crystal; case; functional; remark; result
4H-carborundum; C self-interstitial, 4H polytype, charge -2, on the C site with 4 Si at 1.89 Å, atom: Si with 4 C at 1.70 to 1.89 Å, 1.7 Å from the defect; r²SCAN; -; "Bader charge of Si (ground state) 2.74 e; change in the Bader charge of Si (from the perfect crystal) 0.01 e"
amorphous SiO2 surface at a coverage of 4.1 OH per nm²; "Si atom (in a molecule with no bond to the surface; bonded to 3 C and Cl) of intact adsorbed SiMe3Cl, 0.69 nm⁻² coverage"; r²SCAN on r²SCAN+rVV10 geometries; "one small patch, and a learned potential made the glass; the surface is metastable, as it has a lower form"; "Bader charge of Si (ground state) 2.78 e; Bader charge of Si (with the core hole, counting its charge) 1.85 e; adsorbate's gain of Bader electrons with the core hole (which overstates the charge transfer) 0.06"
bare Si(100), with buckled dimers (p(2×2)); "surface Si atom (bonded to 3 Si; 0.7 Å below the surface's top heavy atom; one of 4 alike)"; r²SCAN on r²SCAN+rVV10 geometries; less sure, as electrons probably drifted into a level that the hole pulls down; Bader charge of Si (with the core hole, counting its charge) -1.14 e
bare Pnma-NiSi(010) (shortest cell edge along b); "surface Si atom (bonded to 4 Ni and Si, and to C of the adsorbate; 0.1 Å above the adsorbate-free surface's top heavy atom; one of 2 alike) beside intact adsorbed hexafluorobutadiene, 0.89 nm⁻² coverage"; r²SCAN on r²SCAN+rVV10 geometries; "the thin slab distorts; the surface is metastable, as it has a lower form; at best metastable, as a reacted form is lower"; "Bader charge of Si (ground state) 0.83 e; Bader charge of Si (with the core hole, counting its charge) -0.06 e"